DFT results

| Formula | Symmetry | Method | Result |
|---|---|---|---|
| Ca5Cu6O12 | P2/c | r²SCAN+U | E_f -1.9 eV atom⁻¹ |
| Hf3GeO8 | I-42m | r2SCAN meta-GGA | rigidity modulus 54 GPa; E-modulus 149 GPa |